Simulation summary

P substituting for Cu at the Σ5 (310)[001] symmetric tilt grain boundary in θ-CuAl2, 2.2 solute atoms per nm² | r²SCAN (remark: may include another fault beside the boundary) | minimum P–Cu separation 2.33 Å | minimum P–Al separation 2.35 Å | change in grain boundary normal expansion with respect to the clean boundary 0.12 Å